Computed values

Q: What does vdW-DF3-opt2 give for In8AlGaP6Sb4 (C2) (remark: doubtful: it includes the strain energy of another functional's geometry)?
A: The mixing enthalpy with respect to Imm2 In4GaP3Sb2 and Imm2 In4AlP3Sb2 is 0.509 meV atom⁻¹.